Computed values

rev-vdW-DF2//r2SCAN+rVV10 predicts that the reaction O-H* + Ru(cymene)(chd) → O-Ru(cymene)(chd·H)* (Ru(cymene)(chd) = (1,3-cyclohexadiene)(p-cymene)ruthenium) at a full inhibitor layer of acetic acid (bound by AcOH + OH* → C2H3O2* + H2O; 3.4 per nm²) on OH-terminated amorphous SiO$_2$ (4.1 OH nm⁻²) (1.45 nm² supercell) (remark: not checked against measurements; a spectator ligand has slipped on or left its metal; one patch of a glass that a learned potential made; the slab has a lower form) has a reaction energy (from the separated reactants to the adsorbed products) of 1.23 eV. RPBE//rev-vdW-DF2 gives Ti(cyclo[CCHCHCHCHCH])(C6H6) adsorbed on Si-terminated C54-TiSi2(111) precovered with 15.4 Si per nm² (1.82 nm² cell) (remark: the same calculation in rev-vdW-DF2 missed its lab check on clean surfaces; the surface itself rearranges; the layer rearranges into a lower form than its reference; the layer is metastable) a formation energy (against Ti(s), CH4(g) and H2(g)) of 13.92 eV. r2SCAN+rVV10 predicts that a top Hf atom (originally bonded to 5 F and 1 O) carrying 3 acac (the surface has 3 F fewer) on amorphous HfO$_2$ film surface carrying 6.7 fluorine atoms per nm² (1.19 nm² surface cell) (remark: a state may be metastable; crowded by its periodic images; one patch of a glass that a learned potential made; the surface is metastable, as it has a lower form) has a Bader charge of the Hf atom of 2.80 e, a total Bader charge of the ligands of -2.09 e, an outward displacement of the Hf atom of 0.14 Å, a length of the Hf atom's shortest bond to the surface of 1.94 Å and a number of the Hf atom's remaining bonds to the surface of 3. DFT (PBEsol) predicts that non-crystalline CoAl (melt-quenched, begun with parallel moments) (remark: a learned potential made the glass) has a density of 5.88 g/cm³ and a volume change from the Pm-3m crystal with as many atoms (uncertain by 0.5 points or more) of 8.2 %.